First-principles data

| Formula | Symmetry | Method | Result |
|---|---|---|---|
| Sr2LiO2Cl | R-3m | DFT-r2SCAN | atomic volume 21.0 A^3/atom |
| FeZnSi2O6 (010) | C2/c | r²SCAN+U+rVV10 | VBM depth below vacuum 5.45 eV |